r²SCAN+rVV10 predicts that 2H-WTe2 has a formation energy from the elements of -0.1 eV atom⁻¹. Experiment gives WTe2 (Pmn21) a formation enthalpy of -38 kJ/mol, or -0.131 eV/atom (single crystal, 298.15 K, fluorine combustion calorimetry).
EAM (force field) gives TaAu (space group P4/nmm) (remark: doubtful: it relaxed to a cell whose proportions differ from the given one's by over 8%) a lowest optical-branch frequency at the BZ center (negative for an imaginary mode) of 44.91 cm⁻¹.
GFN1-xTB (tight binding) gives Pb3SnSe3Te (space group R3m) (-2% biaxial strain parallel to (0001)) an average volume per atom of 26 A^3/atom.
PET-OMAD-S (machine-learned potential) gives PdNiSi4 (space group R-3m) a G_Hill of 24.87 GPa, a Young's modulus E in the Hill approximation of 70.32 GPa, an elastic stiffness coefficient c11 of 173.1 GPa, an elastic stiffness coefficient c12 of 101.8 GPa, an elastic stiffness coefficient c13 of 129.9 GPa and an elastic stiffness coefficient c33 of 156.3 GPa.